Computed values

We ran r2SCAN on PBEsol geometries on random vacancies on the Al sublattice of Al₂La [Fd-3m, #227] (c = 5.9/100 per lattice site, or 9% relative to Al sites only) and found that its rough share of the projected density of states at the Fermi level (on La) is 76 % and its rough share of the projected density of states at the Fermi level (on Al) is 24 %. When random substitution of titanium by tantalum in titanium disilicide [Fddd, #70] (c = 6.2/100 per lattice site, or 19% relative to Ti sites only) is calculated with r2SCAN on PBEsol geometries, the rough share of the projected density of states at the Fermi level (on Ti) is 70 %, the rough share of the projected density of states at the Fermi level (on Si) is 18 % and the rough share of the projected density of states at the Fermi level (on Ta) is 12 %. When random substitution of aluminum by zinc in scandium trialuminide [Pm-3m, #221] (c = 2.9/100 per lattice site, or 4% relative to Al sites only) is calculated with r2SCAN on PBEsol geometries, the rough share of the projected density of states at the Fermi level (on Sc) is 72 %, the rough share of the projected density of states at the Fermi level (on Al) is 26 % and the rough share of the projected density of states at the Fermi level (on Zn) is 2 %. When random substitution of aluminum by tin in nickel monoaluminide [Pm-3m, #221] (c = 11.8/100 per lattice site, or 24% relative to Al sites only) is calculated with r2SCAN on PBEsol geometries, the rough share of the projected density of states at the Fermi level (on Ni) is 85 %, the rough share of the projected density of states at the Fermi level (on Al) is 7 % and the rough share of the projected density of states at the Fermi level (on Sn) is 8 %.